First-principles data

Calculations on a neutral vanadium-on-Ti antisite (12-fold site) in TiVCSi (space group Pmm2, No. 25) (32-site supercell) with DFT (PBEsol) yield an electronic density of states near the Fermi level (within about 0.4 eV) of 0.646 states/eV per atom. Calculations on Zr_{Y} in YSc7 (space group Fm-3m, No. 225) (1 of 4 replaced) with r2SCAN meta-GGA yield an electronic density of states near the Fermi level (within about 0.4 eV) of 1.718 states/eV per atom. Calculations on W_{Cr} in Z phase (NbCrN) (1 of 8 replaced) with vdW-DF2 yield an electronic density of states near the Fermi level (within about 0.4 eV) of 0.393 states/eV per atom. With r2SCAN+SOC, we obtain for a neutral Si vacancy (site 2 of 2) in Ta2MoSi2C5 (space group P3m1) (40-atom cell) an electronic density of states near the Fermi level (within about 0.4 eV) of 0.403 states/eV per atom.